{"formula": "Cu2GaSe3", "sg": "#44", "xc": "DFT-r2SCAN", "mean Bader basin volume (Cu) [Å³]": 14.7, "mean Bader basin volume (Ga) [Å³]": 14.8, "mean Bader basin volume (Se) [Å³]": 27.8}
{"formula": "FeNi2Rh", "sg": "#139", "xc": "DFT-r2SCAN", "mean Bader basin volume (Fe) [Å³]": 10.1, "mean Bader basin volume (Ni) [Å³]": 11.1, "mean Bader basin volume (Rh) [Å³]": 15.1}
{"formula": "Hf5Fe4Ru", "sg": "#123", "xc": "DFT-r2SCAN", "mean Bader basin volume (Hf) [Å³]": 13.7, "mean Bader basin volume (Fe) [Å³]": 17.1, "mean Bader basin volume (Ru) [Å³]": 20.6}
{"formula": "Ru2ZnSb", "sg": "#225", "xc": "DFT-r2SCAN", "mean Bader basin volume (Ru) [Å³]": 16.4, "mean Bader basin volume (Zn) [Å³]": 10.6, "mean Bader basin volume (Sb) [Å³]": 15.8}
{"formula": "layered double perovskite Cs4CdSb2Cl12", "xc": "r2SCAN+rVV10", "mean Bader basin volume (Cs) [Å³]": 38.4, "mean Bader basin volume (Cd) [Å³]": 15.3, "mean Bader basin volume (Sb) [Å³]": 18.3, "mean Bader basin volume (Cl) [Å³]": 32.5}
{"formula": "Ba2In3Ga4Ge", "sg": "#115", "xc": "DFT-r2SCAN", "mean Bader basin volume (Ba) [Å³]": 27.9, "mean Bader basin volume (In) [Å³]": 26.8, "mean Bader basin volume (Ga) [Å³]": 23.4, "mean Bader basin volume (Ge) [Å³]": 26.3}
{"formula": "ScHf3N4", "sg": "#221", "xc": "DFT-r2SCAN", "mean Bader basin volume (Sc) [Å³]": 8.7, "mean Bader basin volume (Hf) [Å³]": 11.1, "mean Bader basin volume (N) [Å³]": 12.5}
{"formula": "C5H13NO7", "sg": "#4", "xc": "r2SCAN+rVV10", "mean Bader basin volume (C) [Å³]": 6.2, "mean Bader basin volume (H) [Å³]": 3.5, "mean Bader basin volume (O) [Å³]": 16.4, "mean Bader basin volume (N) [Å³]": 13.2}